First-principles data

AgCrSe2 (P63/mmc) / DFT-r2SCAN / effective mass of electrons 0.70 m_0
BiMg2HfO6 (R3) / DFT-r2SCAN / effective mass of electrons 0.73 m_0
Li3PuS3 (R-3, #148) / DFT-r2SCAN / effective mass of electrons 13.00 m_0
Rb3Gd(BO3)2 (P-3m1) / DFT-r2SCAN / effective mass of electrons 0.55 m_0
NaTlS3 (Cm, #8) / r2SCAN+rVV10 / effective mass of electrons 0.41 m_0
Sr3FeN3 (Cmcm) / DFT-r2SCAN / effective mass of electrons 3.10 m_0
CsCeNb2O7 (P4/mmm, #123) / r2SCAN+U / effective mass of electrons 0.57 m_0
AgAs2 (P2_1/c, #14) / DFT-r2SCAN / effective mass of electrons 0.24 m_0
K2U3N6 (C2/m, #12) / DFT-r2SCAN / effective mass of electrons 34.00 m_0
cupric fluoride (C2/m, #12) / DFT-r2SCAN / effective mass of electrons 5.00 m_0
Ba3SmRhO6 (R-3c) / DFT-r2SCAN / effective mass of electrons 2.30 m_0
C4H9N9O5 (P-1) / r2SCAN+rVV10 / effective mass of electrons 33.00 m_0